Crystal, Symmetry, System, Method, Remark, Result
amorphous In2O3, -, "O atom (bonded to 4 In; 3.54 Å from the defect) at interstitial H (charge +1; as a hydroxyl; nearest metals In at 2.4 Å, In at 2.4 Å, In at 2.8 Å, In at 2.9 Å and In at 3.3 Å)", LAK on r2SCAN geometries, such values missed their lab check; a learned potential made the glass, oxygen-17 quadrupolar coupling C_Q -1.99 MHz
amorphous In-Ga-Zn-O (In:Ga:Zn = 3:1:2), -, "Ga atom (bonded to 5 O; 2.97 Å from the defect) at interstitial H (charge +1; as a hydroxyl; nearest metals In at 2.5 Å, Zn at 2.5 Å, Zn at 2.5 Å, Ga at 2.7 Å and Ga at 3.0 Å)", DFT (r2SCAN), "such values missed their lab check; a learned potential made the glass; the sign means little, as η is near 1", ⁷¹Ga C_Q 9.1 MHz; asymmetry ηQ of the quadrupole coupling tensor 0.92
cubic Y2O3, Ia-3, "Si on Y's site, charge -1, C1 symmetry, local vibrational mode: the 3rd highest of 3", PBEsol at r2SCAN's lattice, "its lab check passed, but had no case like this", harmonic wavenumber ν̃ 671 cm⁻¹
"chlorinated monoclinic HfO2(-111), with 2.3 terminal Cl and 6.9 bridging Cl per nm²", -, "etch step *HfCl2 + *O + HF(g) + H2O(g) → *HfCl2-F + *O-H + H2O(g) (HF splitting its H-F bond over HfCl2 and O, with H2O as the proton's relay), at a site where one Hf atom starts bonded to O at 1.98, O at 2.03, O at 2.06, O at 2.17, O at 2.31, Cl at 2.42, Cl at 2.73 Å, 1.31 nm² cell", r2SCAN+rVV10, not checked against measurements; a better way to the gas may need less; includes the strain of a crowded layer, desorption energy of the product molecule 0.74 eV
the intermediate in the aqueous cleavage of the Si-O bond of Si(OH)3-OSiH3 (a cluster model of SiO2) by OH⁻ with N(CH3)4⁺, -, "3 further explicit waters, etchant at 1 mol/L, its parts already together, associative path; at this point: adduct", ωB97M-V/SMD//B3LYP-D4, -, Si-O WBO (bond to leaving group) 0.54; IAO partial charge of the central Si 1.85 e; IAO partial charge of the leaving oxygen atom -1.04 e
an O vacancy near the interface of amorphous HfO2 on amorphous Al2O3, -, "4.1 Å into the amorphous HfO2 from interface 2, at a site bonded to 3 Hf, Fermi level at the VBM of amorphous HfO2, against O2 molecules", hybrid DFT (HSE06), one site in one model; a lower structure may be missing; not checked against measurements, E^f (q = +2) -3.32 eV
MoOI₂(ads) on hex. MoSi₂(10-11) (Si-term.), -, -, RPBE//rev-vdW-DF2, the same calculation in rev-vdW-DF2 missed its lab check on binding energies, "ΔG_ads (harmonic approximation, 200 °C, 10 Pa) -1.33 eV; ΔG_ads (harmonic approximation, 300 °C, 10 Pa) -1.01 eV; ΔG_ads (harmonic approximation, 400 °C, 10 Pa) -0.70 eV"
SiF₂I* dissociation to SiFI* and F* on C54-phase TiSi₂(131) with mixed Si/Ti termination (indexed with a < b < c), -, -, r2SCAN+rVV10//rev-vdW-DF2, not checked against measurements, "reaction energy E_rxn, non-interacting separate adsorbates -0.67 eV"
isolated neutral S–K atom pair, -, lowest electronic state found, scalar-relativistic r2SCAN, -, energy difference ΔE between the second-lowest and lowest electronic configurations found at a separation of 1.2 Å 0.99 eV; energy difference ΔE between the second-lowest and lowest electronic configurations found at a separation of 2.2 Å 0.61 eV
bare RuAl(110), -, "Co atom (bonded to 5 C and Co, and to 2 Al and Ru of the surface) of intact adsorbed dicobalt hexacarbonyl tert-butylacetylene, coverage 1.00 per nm²", RPBE ΔSCF on r2SCAN+rVV10 geometries, "its lab check passed, but had no case like this; its calibration, in a metal, may not carry over; at best metastable, as a reacted form is lower; less sure for a transition metal in a compound", "Co 2p3/2 binding energy (referenced to the Fermi level, calibrated to one measured line) 779.14 eV"
TS of the protolysis SiH₃N(CH₃)₂(g) + HCl(g) → SiH₃Cl(g) + HN(CH₃)₂(g), -, singlet path, ωB97X-D3(BJ), -, breaking Si–N bond length 1.82 Å; Si–N Mayer BO (bond being broken) 0.85; breaking H–Cl bond length 1.73 Å; H–Cl Mayer BO (bond being broken) 0.47; forming Si–Cl bond length 3.18 Å; Mayer bond order of the forming Si-Cl bond 0.14
SiMe3(NMe2) adsorbed on bare anatase TiO2(101), -, "coverage 0.86 per nm², intact", r2SCAN+rVV10, -, E_def(surface) 0.35 eV; E_def(adsorbate) 0.34 eV; interaction energy of the strained adsorbate and surface in the distortion/interaction analysis -1.93 eV; nonlocal dispersion contribution to the adsorption energy -0.56 eV
amorphous InGaZnO4 (cooled at 3 K/ps), -, "O atom (neighbours Ga at 1.83 Å (which has 4 O), Ga at 1.85 Å (4 O), Zn at 1.97 Å (4 O)), defect-free, quenched sample 3, 1 eV broadening, energy scale calibrated to ZnO's measured peak", r2SCAN with half a core hole, such values missed their lab check; a learned potential made the glass, "E_onset (O K-edge, σ = 0.25 Mb) 533.01 eV; O K-edge absorption centroid position in the 528–548 eV window 539.18 eV; O K-edge XANES peak energy (peak 1 of 3) 535.6 eV; energy of the 2nd of 3 maxima in the oxygen K-edge X-ray absorption spectrum 537.8 eV; energy of the 3rd of 3 absorption maxima at the oxygen K edge 544.6 eV"
the aqueous equilibrium [SnF3(OH)(H2O)2] + HF ⇌ [SnF4(H2O)2] + H2O, -, -, r2SCAN-D4/SMD//B3LYP-D4 with 12 explicit outer waters, "not checked against measurements, and ωB97M-V/SMD's mean absolute error on binding constants is 1.8 log units", decadic logarithm of Keq at 25 °C 2.4
ZrO₂ in the tetragonal P42/nmc structure with Y replacing 6.25% of the cations and F replacing 3.12% of the anions, -, "stress-free, one quasi-random Zr30Y2O62F2 cell", hybrid DFT (HSE06), not checked against measurements, computed electronic band gap (counting any defect levels) 5.76 eV
amorphous In-Ga-Zn-O (In:Ga:Zn = 1:1:4), -, "O atom (neighbours Zn at 1.94 Å (which has 5 O), Zn at 2.02 Å (4 O), In at 2.08 Å (5 O), Zn at 2.19 Å (4 O); 2.21 Å from the defect) at an O vacancy holding one H (charge -1; as H on metal; the missing O was bonded to 1 In and 3 Zn; nearest metals Ga at 1.5 Å, In at 1.8 Å, Zn at 2.5 Å, Zn at 2.6 Å and Zn at 3.3 Å)", HSE06 ΔSCF on r2SCAN geometries, "not checked against measurements; a learned potential made the glass; metals trap two of the electrons, and in HSE06 such forms are almost never as stable as charge +1; without the cell's charged background, about 0.2 eV higher per unit of positive charge", ΔBE(O 1s) relative to the O mean in the defect-free film -1.47 eV
Ni(CO)₂(OH₂) + CO dissociation channel of the isolated Ni(CO)₃(OH₂) molecule, -, -, ωB97M-V//ωB97X-D3(BJ), not checked against measurements, bond dissociation energy at 0 K 0.96 eV
reaction IrHF₃(g) + e⁻ → IrHF₂⁺(g) + F(g) + 2e⁻, -, -, ωB97M-V//ωB97X-D3(BJ), not checked against measurements, thermodynamic energy threshold E_thr at 0 K 13.25 eV
Ga₂O₃ (amorphous), -, "Ga atom (with a share of the trapped electrons; neighbours O at 1.88, 1.96, 1.97 and 2.18 Å; nearest metal Ga at 2.41 Å; 3.43 Å from the defect) at interstitial H (charge -1; as a hydroxyl; nearest metals Ga at 2.2 Å, Ga at 2.7 Å, Ga at 3.0 Å, Ga at 3.2 Å and Ga at 3.3 Å)", DFT (r2SCAN), "not checked against measurements; a learned potential made the glass; metals trap two of the electrons, and in HSE06 such forms are almost never as stable as charge +1; includes a lasting rearrangement of the glass; without the cell's charged background, about 0.2 eV higher per unit of positive charge; with the core hole its sign may differ", "initial-state Ga 1s core-level shift (CLS) from the mean Ga binding energy in the defect-free film -0.45 eV; Ga 1s binding energy shift without final-state effects, relative to the same atom in the absence of the defect -0.26 eV"
one N atom replacing one O atom in amorphous In-Zn oxide (In:Zn atomic ratio 5:1), -, "charge -1, as a nitride ion, with N bonded to In at 2.10 Å, In at 2.14 Å, In at 2.17 Å, In at 2.52 Å", DFT (r2SCAN), a learned potential made the glass, highest harmonic vibrational frequency of the defect atoms (host fixed) 622 cm⁻¹; Bader charge of that N -1.47 e
gas-phase ligand exchange MoH2Cp2 + AlH3 → MoH3Cp + AlH2Cp, -, -, PBE0-D3(BJ)//ωB97X-D3(BJ), not checked against measurements; the saddle lies below the separated products, enthalpy barrier at 298 K with respect to the free reactants on the triplet potential energy surface 64.3 kJ/mol
"interstitial Al in organosilicate glass (SiCOH), CH3/Si = 1/3", -, "charge +2, Fermi level at mid-gap, mean over cells' lowest sites", PBEsol on r2SCAN geometries, not checked against measurements; the glass is a bond-switching model, dissolution energy relative to bulk Al 3.31 eV; incorporation energy relative to an isolated Al atom -0.50 eV
reaction Rh(C2H4)2(acac)(g) + 3/2 N2H4(g) → Rh(s) + 2 C2H4(g) + 3 HCN(g) + 2 CO(g) + 5 H2(g), -, acac: acetylacetonate, ωB97M-V with measured sublimation enthalpies, this method missed its lab check, enthalpy change of the reaction at 298 K 4.25 eV
reaction PhEt* + O* → cyclo[C(CHCH3)CHCHCHCHCH]* + OH* on Mo(321), -, PhEt: ethylbenzene, r2SCAN+rVV10//rev-vdW-DF2, the same calculation in rev-vdW-DF2 missed its lab check, ΔE‡ from the separately adsorbed reactants 1.19 eV
Σ3 (22-1)/(001)[1-10] asymmetric tilt grain boundary of CsCl-structured IrAl, -, -, PBEsol + Landauer transport, the same calculation in r2SCAN missed its lab check on pure metals' clean boundaries, resistance-area product 8.38 fΩ m²; average probability that an electron coming from the (22-1) grain is reflected 73.0 %; average probability that an electron coming from the (001) grain is reflected 74.4 %; G/A (Landauer) 0.08789 ×10¹⁵ S/m²
Al₃Sc, "Pm-3m, cubic", "unsupported (111) film with a thickness of 0.47 nm, made, 2 atomic layers, 300 K, current along [1-21]", DFT (r2SCAN), not checked against measurements, Sharvin conductance per unit width with EF shifted by -0.2 eV 6.03 G₀/nm; Sharvin conductance per unit width with EF shifted by -0.1 eV 5.51 G₀/nm; Sharvin conductance per unit width with EF shifted by +0.1 eV 4.88 G₀/nm; Sharvin conductance per unit width with EF shifted by +0.2 eV 4.44 G₀/nm
V_Mo point defect in a suspended MoSi₂N₄ monolayer, -, -, r2SCAN+rVV10+SOC, such values missed their lab check, transition level ε(-1/0) measured from the VBM 0.96 eV; transition level ε(-1/0) measured down from the CBM 0.95 eV; defect level ε(0/-1) with respect to the vacuum level -4.52 eV; transition level ε(-2/-1) measured from the VBM 1.85 eV; transition level ε(-2/-1) measured down from the CBM 0.06 eV; defect level ε(-1/-2) with respect to the vacuum level -3.63 eV
elementary step CH₃CH* → CH₃* + CH* on θ-CuAl₂(001) with Al termination, -, -, optB88-vdW//rev-vdW-DF2, not checked against measurements, "reaction energy E_rxn, non-interacting separate adsorbates -0.21 eV"
gas-phase abstraction from TaBr₅ by CH₃ to form TaBr₄ and CH₃Br, -, -, transition-state theory with Eckart tunneling on ωB97M-V//ωB97X-D3(BJ), not checked against measurements; strong spin-orbit coupling is left out, log10 of the high-pressure-limit rate constant (cm³ molecule⁻¹ s⁻¹) at 100 °C -16.6; log10 of the high-pressure-limit rate constant (cm³ molecule⁻¹ s⁻¹) at 200 °C -15.7; log10 of the high-pressure-limit rate constant (cm³ molecule⁻¹ s⁻¹) at 300 °C -15.1; log10 of the high-pressure-limit rate constant (cm³ molecule⁻¹ s⁻¹) at 400 °C -14.7
beta-Si₃N₄, -, "O–C complex (O_N–C_Si), charge 0, spin 1/2, on the N site with 3 Si at a mean 1.73 Å, about Cs symmetry, nucleus: N with 1 C at 1.44 Å and 2 Si at 1.77 Å, 1.44 Å from the atom with the most spin", hybrid DFT (HSE06), "the sign means little, as η is near 1", ¹⁴N nuclear quadrupole coupling constant -3.00 MHz; asymmetry of the EFG tensor 0.95
amorphous In-Ga-Zn-O (In:Ga:Zn = 2:3:1), -, "O atom (bonded to 3 Ga; 2.97 Å from the defect) at interstitial H (charge -1; as a hydroxyl; nearest metals Ga at 2.5 Å, In at 2.5 Å, Ga at 2.6 Å, Ga at 3.0 Å and Ga at 3.0 Å)", HSE06 on r2SCAN geometries, "such values missed their lab check; a learned potential made the glass; it may ionize in a larger cell; metals trap two of the electrons, and in HSE06 such forms are almost never as stable as charge +1", oxygen-17 quadrupolar coupling C_Q 6.28 MHz
"HfBr₄(ads) on dehydrated amorphous SiO₂, 1.4 free OH per 100 Å², strained Si exposed", -, "coverage 0.69 per nm², intact", rev-vdW-DF2//r2SCAN+rVV10, "the same calculation in r2SCAN+rVV10 missed its lab check; one small patch, and a learned potential made the glass; the surface is metastable, as it has a lower form; at best metastable, as a reacted form is lower in r2SCAN+rVV10", adsorption energy E_ads (negative = exothermic) -0.97 eV